First-principles data

Formula, Space group, System, Theory, Remark, Result
InGa3Sb3As, Cm, -, TASK, -, density of states within about 0.2 eV of the Fermi energy 0.007 states/eV per atom
orthorhombic Au1 Cu1 La1 Pd1, "Pmmm, orthorhombic", -, r2SCAN, -, density of states within about 0.2 eV of the Fermi energy 0.548 states/eV per atom; ⟨vF⟩ 4.714 10⁵ m/s; direction-averaged Drude plasma frequency 4.934 eV; direction-averaged ρλ 13.97 10⁻¹⁶ Ω m²
triclinic P4 Pb4 Ru1, "P1, triclinic", -, rev-vdW-DF2, -, density of states within about 0.2 eV of the Fermi energy 0.260 states/eV per atom
tetragonal Co2 Ge2 Lu1, "I4/mmm, tetragonal", [001] axis strained uniaxially by -1.5%, PBEsol, -, density of states within about 0.2 eV of the Fermi energy 0.654 states/eV per atom; strain energy 1.833 meV per atom; applied uniaxial stress (σ > 0 for tension) -2.316 GPa
orthorhombic Si1 Sn3 Sr1, "Fmm2, orthorhombic", -, rev-vdW-DF2, doubtful, density of states within about 0.2 eV of the Fermi energy 0.415 states/eV per atom
rhombohedral Mo1 S6 V2, "R3̄, rhombohedral", [112̄0] axis strained uniaxially by +2.4%, rVV10, -, density of states within about 0.2 eV of the Fermi energy 0.690 states/eV per atom; strain energy 4.618 meV per atom; applied uniaxial stress (σ > 0 for tension) 3.303 GPa
tetragonal Hf4 In1 Rh1, "P4/mmm, tetragonal", +2.4% biaxial (001) strain at constant perpendicular cell length, r2SCAN, -, density of states within about 0.2 eV of the Fermi energy 0.618 states/eV per atom; strain energy 20.59 meV per atom; half-trace of the in-plane stress tensor (compression negative) 6.414 GPa
hexagonal Y1 Zn5, "P6/mmm, hexagonal", -, LDA (VWN), -, density of states within about 0.2 eV of the Fermi energy 0.330 states/eV per atom
WC-type niobium nitride, -, ε_biax = -1% in the (101̄0) plane, mBEEF, -, density of states within about 0.2 eV of the Fermi energy 0.102 states/eV per atom; strain energy 5.620 meV per atom; half-trace of the in-plane stress tensor (compression negative) -7.624 GPa
trigonal Al2 Ga1 N2 P1, "P3m1, trigonal", "-2.25% [112̄0] uniaxial strain, lateral dimensions fixed", PBEsol, -, density of states within about 0.2 eV of the Fermi energy 0.115 states/eV per atom; direction-averaged ρλ 40.03 10⁻¹⁶ Ω m²; strain energy 4.934 meV per atom; applied uniaxial stress (σ > 0 for tension) -5.077 GPa
tetragonal Ag2 Pb1 Se4 Zn1, "I4̄2m, tetragonal", pressurized to 3 GPa, optB88-vdW, -, density of states within about 0.2 eV of the Fermi energy 0.339 states/eV per atom
cubic As1 K1 Li1 Rb1, "F4̄3m, cubic", -, WC, -, density of states within about 0.2 eV of the Fermi energy 0.809 states/eV per atom; ⟨vF⟩ 0.792 10⁵ m/s